{"formula": "zircon (ZrSiO4)", "case": "H_{i}, charge state +1", "xc": "DFT-r2SCAN", "atoms-in-molecules (AIM) charge of one silicon atom 3.3 Å from the defect's center [e]": 3.19, "atoms-in-molecules (AIM) charge of one oxygen atom 3.4 Å from the defect's center [e]": -1.50, "atoms-in-molecules (AIM) charge of one oxygen atom 4.3 Å from the defect's center [e]": -1.46}
{"formula": "bare (100)-oriented silicon surface with asymmetric dimers in a primitive (2×2) pattern", "case": "Si atom (in H8NSi3; bonded to 3 H and N; Si-N 1.70 Å) of reacted trisilylamine (split into H8NSi3 (on Si) and H (on Si)), surface coverage 0.85 nm⁻²", "xc": "r2SCAN on r2SCAN+rVV10 geometries", "remark": "other products may be lower", "Bader charge on Si in the ground state [e]": 2.70, "Bader charge on Si in the core-hole state, including the charge of the hole [e]": 1.93, "extra electrons in the adsorbate's Bader volumes with the core hole relative to the ground state (overestimate of charge transfer)": 0.37}
{"formula": "amorphous SiO2 bearing 4.1 silicon-bound CH3 groups per square nanometer", "case": "surface Si atom (bonded to 3 O, and to O of the adsorbate; 1.5 Å below the adsorbate-free surface's top heavy atom) beside reacted EtCOOH (turned into C4H9O2 (with CH3 from the slab, on Si)), surface coverage 0.69 nm⁻²", "xc": "r2SCAN on r2SCAN+rVV10 geometries", "remark": "one small patch, and a learned potential made the glass; other products may be lower", "Bader charge on Si in the ground state [e]": 3.21, "Bader charge on Si in the core-hole state, including the charge of the hole [e]": 3.43}
{"formula": "bare NiSi(010), in the setting Pnma, whose b is the shortest axis", "case": "surface Si atom (bonded to 4 Ni and Si, and to S of the adsorbate; level with the adsorbate-free surface's top heavy atom; one of 2 alike) beside adsorbed atomic S, coverage 0.89 per nm²", "xc": "r2SCAN on r2SCAN+rVV10 geometries", "remark": "the thin slab distorts; the surface is metastable, as it has a lower form; a bond of the surface opens", "Bader charge on Si in the ground state [e]": 0.83, "Bader charge on Si in the core-hole state, including the charge of the hole [e]": -0.09, "max–min spread in initial-state Si 2p3/2 chemical shifts among like atoms [eV]": 0.16}
{"formula": "bare CoSi2(111), ending in a Si-Co-Si trilayer", "case": "surface Si atom (bonded to 4 Co and 2 Si, and to Ta of the adsorbate; 1.5 Å below the adsorbate-free surface's top heavy atom) beside reacted TaCl5 (split into Cl3Ta (on Co and Si), Cl (on Si) and Cl (on Co and Si)), coverage 0.91 per nm²", "xc": "r2SCAN on r2SCAN+rVV10 geometries", "remark": "other products may be lower", "Bader charge on Si in the ground state [e]": 0.35, "Bader charge on Si in the core-hole state, including the charge of the hole [e]": -0.58}
{"formula": "hydroxylated α-Al2O3(0001), with 15.3 bridging OH per nm²", "case": "Si atom (in SiH3; bonded to 3 H, and to O of the surface) of the adsorbed product of the step O-H* + Si2H6 → O-SiH3* + SiH4, coverage 0.73 per nm²", "xc": "r2SCAN on r2SCAN+rVV10 geometries", "remark": "the product may have lower forms", "Bader charge on Si in the ground state [e]": 2.81, "Bader charge on Si in the core-hole state, including the charge of the hole [e]": 2.25, "extra electrons in the adsorbate's Bader volumes with the core hole relative to the ground state (overestimate of charge transfer)": 0.31}
{"formula": "β-Si3N4(0001) with 6.0 Cl and 6.0 NH per nm²", "case": "surface Si atom (bonded to 3 N and Cl; 1.8 Å below the surface's top heavy atom; one of 9 alike)", "xc": "r2SCAN on r2SCAN+rVV10 geometries", "Bader charge on Si in the ground state [e]": 3.05, "Bader charge on Si in the core-hole state, including the charge of the hole [e]": 2.93}
{"formula": "NH-terminated TiN(111) (1 ML of NH on the sites of the next N layer)", "case": "Si atom (in C3H9Si; bonded to 3 C, and to N of the surface) of the adsorbed product of the step N-H* + SiMe3(NMe2) → N-SiMe3* + HNMe2, surface coverage 1.08 nm⁻²", "xc": "r2SCAN on r2SCAN+rVV10 geometries", "remark": "an idealized termination; the product may have lower forms", "Bader charge on Si in the ground state [e]": 2.85}
{"formula": "indium phosphide (InP)", "sg": "F-43m", "case": "Si substituting for In at the (110) antiphase boundary, after a lateral shift from the ideal structure, charge state +1", "xc": "DFT-r2SCAN", "Bader charge of Si at the site nearest the fault plane [e]": 1.20, "nearest-neighbour distance of Si at the site closest to the fault plane [Å]": 2.294, "QTAIM charge of Si at a site remote from the fault [e]": 1.90, "shortest interatomic distance to Si at a site far from the fault [Å]": 2.304}
{"formula": "Si2N2O", "sg": "Cmc2_1", "case": "P_{Si}-F_{O} associate, charge -2, atom: Si with 1 F at 1.59 Å and 3 N at 1.71 to 1.72 Å, 1.6 Å from the defect", "xc": "DFT-r2SCAN", "ground-state Bader charge of Si [e]": 3.13, "defect-induced change in the Bader charge on silicon [e]": 0.00}
{"formula": "bare, unpassivated (110) RuAl", "case": "Si atom (in C4H12N2Si; bonded to 2 N, and to 2 Ru and Al of the surface) of reacted SiH2(NMe2)2 (split into C4H12N2Si (on Al and Ru) and 2 × H (on Ru)), surface coverage 1.00 nm⁻²", "xc": "r2SCAN on r2SCAN+rVV10 geometries", "remark": "other products may be lower", "Bader charge on Si in the ground state [e]": 2.00, "Bader charge on Si in the core-hole state, including the charge of the hole [e]": 1.19, "extra electrons in the adsorbate's Bader volumes with the core hole relative to the ground state (overestimate of charge transfer)": 1.51}
{"formula": "clean C54 TiSi2(001) surface", "case": "surface Si atom (bonded to H, Si and 4 Ti; level with the adsorbate-free surface's top heavy atom) beside reacted H2S (split into SH (on Si and Ti) and H (on Si and Ti)), surface coverage 0.64 nm⁻²", "xc": "r2SCAN on r2SCAN+rVV10 geometries", "remark": "the thin slab distorts; the surface is metastable, as it has a lower form; other products may be lower", "Bader charge on Si in the ground state [e]": 0.01, "Bader charge on Si in the core-hole state, including the charge of the hole [e]": -0.63}
{"formula": "cubic In2O3", "case": "V_{O}-Si_{In} associate, charge +3, on the In site with 6 O at 2.13 to 2.23 Å, atom: Si with 4 O at 1.66 to 1.69 Å, part of the defect", "xc": "DFT-r2SCAN", "ground-state Bader charge of Si [e]": 3.17}
{"formula": "gaseous trimethyl(pyrrolidino)silane (SiMe3(NC4H8))", "case": "Si atom (bonded to N and 3 C), single molecule in vacuum", "xc": "r2SCAN on r2SCAN+rVV10 geometries", "Bader charge on Si in the ground state [e]": 2.88, "Bader charge on Si in the core-hole state, including the charge of the hole [e]": 2.17}
{"formula": "Cu(111) (clean surface)", "case": "Si atom (bonded to N and 3 C) of intact adsorbed SiMe3(NMe2), surface coverage 1.14 nm⁻²", "xc": "r2SCAN on r2SCAN+rVV10 geometries", "remark": "the hole is probably overscreened in this small cell", "Bader charge on Si in the core-hole state, including the charge of the hole [e]": 2.07, "extra electrons in the adsorbate's Bader volumes with the core hole relative to the ground state (overestimate of charge transfer)": 0.35}
{"formula": "bare, unpassivated (110) NiAl", "case": "Si atom (bonded to F and 3 C) of intact adsorbed SiMe3F, surface coverage 1.08 nm⁻²", "xc": "r2SCAN on r2SCAN+rVV10 geometries", "remark": "the hole is probably overscreened in this small cell", "Bader charge on Si in the core-hole state, including the charge of the hole [e]": 2.12, "extra electrons in the adsorbate's Bader volumes with the core hole relative to the ground state (overestimate of charge transfer)": 0.45}
{"formula": "Mo(110) (clean surface)", "case": "Si atom (bonded to N and 3 C) of intact adsorbed SiMe3(NEt2), surface coverage 0.89 nm⁻²", "xc": "r2SCAN on r2SCAN+rVV10 geometries", "remark": "the hole is probably overscreened in this small cell", "Bader charge on Si in the core-hole state, including the charge of the hole [e]": 2.02, "extra electrons in the adsorbate's Bader volumes with the core hole relative to the ground state (overestimate of charge transfer)": 0.43}
{"formula": "hafnon (HfSiO4)", "case": "Sb_{Hf}, charge +1, atom: Si with 4 O at 1.62 to 1.66 Å, 3.6 Å from the defect", "xc": "DFT-r2SCAN", "ground-state Bader charge of Si [e]": 3.19, "defect-induced change in the Bader charge on silicon [e]": 0.00}
{"formula": "aluminum nitride (AlN)", "sg": "P6_3mc", "case": "substitutional Si on the Al site at the (11-20) prismatic stacking fault, 1/2[1-101] shift, net charge +1 in units of the elementary charge", "xc": "DFT-r2SCAN", "Bader charge of Si at the site nearest the fault plane [e]": 3.13, "nearest-neighbour distance of Si at the site closest to the fault plane [Å]": 1.759, "QTAIM charge of Si at a site remote from the fault [e]": 3.15, "shortest interatomic distance to Si at a site far from the fault [Å]": 1.775}
{"formula": "tantalum nitride (Ta2N)", "sg": "P-31m", "case": "diffusion of interstitial Si", "xc": "DFT-r2SCAN", "net atomic charge of Si from Bader analysis, lowest-energy state [e]": -1.07, "μ(Si) in the lowest-energy state [Bohr magnetons]": 0.0, "ΔV_rel (ground state) [Å³]": 16.7, "shortest Si-Ta distance in the lowest-energy state [Å]": 2.33, "shortest Si-N distance in the lowest-energy state [Å]": 2.69}
{"formula": "4H-SiC", "sg": "P6_3mc", "case": "V_{C}-As_{Si} associate, 4H polytype, charge -1, on the C site with 4 Si at 1.89 Å and the Si site with 4 C at 1.89 to 1.90 Å, atom: Si with 3 C at 1.93 to 2.08 Å and 2 Si at 2.56 Å, 1.5 Å from the defect", "xc": "DFT-r2SCAN", "remark": "the vacancy's electrons may be shared out unevenly", "ground-state Bader charge of Si [e]": 1.85, "defect-induced change in the Bader charge on silicon [e]": -0.88}
{"formula": "clean, distorted cubic TaN(100) surface", "case": "Si atom (in H4NSi2; bonded to H and N, and to 2 N of the surface) of reacted trisilylamine (split into SiH2 (on N and Ta), 3 × H (on Ta) and H4NSi2 (on N and Ta)), surface coverage 0.65 nm⁻²", "xc": "r2SCAN on r2SCAN+rVV10 geometries", "remark": "the thin slab distorts; the surface is metastable, as it has a lower form; other products may be lower", "Bader charge on Si in the ground state [e]": 2.94, "Bader charge on Si in the core-hole state, including the charge of the hole [e]": 2.64, "extra electrons in the adsorbate's Bader volumes with the core hole relative to the ground state (overestimate of charge transfer)": 0.89}
{"formula": "Ru(0001) (clean surface)", "case": "Si atom (bonded to 4 Cl) of intact adsorbed SiCl4, surface coverage 0.99 nm⁻²", "xc": "r2SCAN on r2SCAN+rVV10 geometries", "remark": "at best metastable, as a reacted form is lower", "Bader charge on Si in the ground state [e]": 2.85, "Bader charge on Si in the core-hole state, including the charge of the hole [e]": 1.86, "extra electrons in the adsorbate's Bader volumes with the core hole relative to the ground state (overestimate of charge transfer)": 0.98}
{"formula": "zinc-blende SiGe", "case": "H_{i}-V_{Si} associate, ordered alloy, charge state -3", "xc": "DFT-r2SCAN", "remark": "leaves out electrons in basins with no nucleus", "average net Bader charge of 4 silicon atoms at a distance of 3.9 Å from the defect centre [e]": 0.32, "atoms-in-molecules (AIM) charge of one silicon atom 4.2 Å from the defect's center [e]": 0.32, "average net Bader charge of 2 silicon atoms at a distance of 4.3 Å from the defect centre [e]": 0.32}